DFT results

| Crystal | Space group | System | Method | Remark | Surface energy [J/m2] | experiment |
|---|---|---|---|---|---|---|
| Al1 In1 N2 | Pmn21 | (010) slab, 17.7 Å slab | SevenNet-0 (machine-learned potential) | - | 2.70 | - |
| Li3 O6 Sb1 Zn2 | C2/m | (010) slab, 4.6 Å slab | PBE | - | 0.92 | - |
| C1 Nb1 Ta1 | P3m1 | (11-20) slab, 6.2 Å slab | r2SCAN | - | 3.52 | - |
| Ti | P6/mmm | (11-20) surface, 6.9 Å film | r2SCAN | doubtful: it includes the strain energy of another functional's geometry | 2.35 | Ti (phase not stated): mean surface energy 1.7 J/m² (high temperature, printed temperature unit doubtful) |
| α-CTa2 | - | (11-20) slab, 6.2 Å slab | PBEsol | - | 3.90 | - |
| Na1 Nb1 O2 | P63/mmc | (11-20) slab, 4.5 Å slab | revPBE | doubtful: it includes the strain energy of another functional's geometry | 1.63 | - |
| zinc-blende GaAs | F-43m | (110) slab, 16.3 Å slab | PBEsol | doubtful: it includes the strain energy of another functional's geometry | 0.73 | surface energy 0.87 J/m² ((110) face, fracture energy, fracture experiments) |
| rutile TiO2 | - | (100) slab, 9.2 Å slab | rSCAN | doubtful: it includes the strain energy of another functional's geometry | 0.91 | TiO2 (rutile, P42/mnm): mean surface energy 2.2 J/m² (anhydrous surface) |
| Cd2 Te3 Zn1 | Imm2 | (100) slab, 6.7 Å slab | r2SCAN | - | 0.29 | - |
| Li2 Mg1 O4 Zr1 | I-4m2 | (100) slab, 4.2 Å slab | PBEsol | - | 0.86 | - |
| C2 Ge1 Pb3 | P3m1 | (11-20) slab, 8.0 Å slab | r2SCAN | doubtful: it includes the strain energy of another functional's geometry | 0.63 | - |
| C1 Hf2 N1 | Pmmn | (010) slab, 9.2 Å slab | r2SCAN | doubtful: it includes the strain energy of another functional's geometry | 1.78 | - |
| O4 Si1 Ti1 | Cmmm | (100) slab, 15.6 Å slab | PBEsol | - | 0.86 | - |
| CoAgAl4 | R-3m | (11-20) surface, 6.2 Å film | PBE | - | 1.23 | - |
| As4 Fe1 | C2/c | (001) slab, 8.9 Å slab | PBEsol | doubtful | 0.78 | - |
| cubic LuH2 | - | (111) slab, 11.6 Å slab | PBE | - | 0.87 | - |
| C1 N1 Ti2 | Pmmn | (010) slab, 4.2 Å slab | PBEsol | - | 1.82 | - |
| MgBi2O6 | P42/mnm | (100) surface, 9.7 Å film | LDA | doubtful: it includes the strain energy of another functional's geometry | 1.30 | - |
| As1 Tl1 | F-43m | (110) slab, 9.0 Å slab | PBE | - | 0.29 | - |
| rock-salt CaSe | - | (001) slab, 14.7 Å slab | PBE+D3 | - | 0.58 | - |
| hexagonal ZnTe | P63mc | (10-10) slab, 11.3 Å slab | PBE | - | 0.21 | ZnTe (F-43m): surface energy 0.56 J/m² ((110) face, fracture energy, fracture experiments) |
| FeTi2S4 | C2/m | (001) surface, 5.0 Å film | r2SCAN | doubtful: it includes the strain energy of another functional's geometry | 1.66 | - |
| wurtzite ZnS | P63mc | (10-10) surface, 6.6 Å film | PBE+D3(BJ) | doubtful: it includes the strain energy of another functional's geometry | 0.62 | - |
| Ge1 Se2 | I-42d | (110) slab, 8.5 Å slab | PET-MAD-S 1.6 (machine-learned potential) | - | 0.49 | - |
| Sn2Ge3SeTe4 | Cm | (010) surface, 8.5 Å film | r2SCAN | doubtful: it includes the strain energy of another functional's geometry | 0.17 | - |
| Hf1 O6 Sr2 Zr1 | P21/c | (001) slab, 11.7 Å slab | r²SCAN+rVV10 | doubtful: it includes the strain energy of another functional's geometry | 1.59 | - |
| MnNiTe2 | P-3m1 | (10-10) surface, 3.5 Å film | PBE | - | 0.40 | - |
| rock-salt TiN | Fm-3m | (110) slab, 5.9 Å slab | r2SCAN | doubtful: it includes the strain energy of another functional's geometry | 3.04 | - |
| B3 Ru2 | P63/mmc | (10-10) slab, 5.0 Å slab | PBEsol | - | 2.88 | - |
| B20 MnSi | - | (001) slab, 4.5 Å slab | LDA | doubtful: it includes the strain energy of another functional's geometry | 2.46 | - |
| Ge2 Si4 Ta1 W2 | Cm | (010) slab, 6.9 Å slab | r2SCAN | doubtful: it includes the strain energy of another functional's geometry | 2.14 | - |
| Ni3 Pd2 | Immm | (001) slab, 19.9 Å slab | PET-OMat-S (machine-learned potential) | - | 1.60 | - |